Q: What does PW91 give for monoclinic InGa2Al3As5P [Cm] (remark: doubtful: it includes the strain energy of another functional's geometry)?
A: The energy relative to the composition-weighted average of InGa2Al3P6 and InGa2Al3As6 in their Cm forms is 2.592 meV atom⁻¹.

Task: estimate the PW91 result for triclinic InGa2Al3As2P4 [P1] (remark: doubtful: it includes the strain energy of another functional's geometry).
Answer: energy relative to the composition-weighted average of InGa2Al3P6 and InGa2Al3As6 in their Cm forms 5.919 meV atom⁻¹